Compound	Space group	Theory	Remark	Result
C49-TiSi2 on Ga2AsSb(001)	-	r2SCAN with HSE06 band edges	this method failed a lab check: a barrier's change between two contacts on one III–V crystal; this method failed a lab check: a barrier's change between two nitrides or other such compounds on Si or Ge	Schottky barrier Φn 0.144 eV; Schottky barrier Φp 0.267 eV
DyScRu4Si2C2	Amm2	r2SCAN	-	ΔEf -0.65 eV per atom
Ni(001) on TiO2(101) (rutile structure)	-	r2SCAN+rVV10	-	interface spacing 1.55 angstrom
Fm-3m Au(111) on P3121 AlPO4(0001)	-	r2SCAN+rVV10 with HSE06 band edges	this method failed a lab check: a barrier's change between two metals on one substrate	Schottky barrier Φn 3.97 eV; Schottky barrier Φp 3.87 eV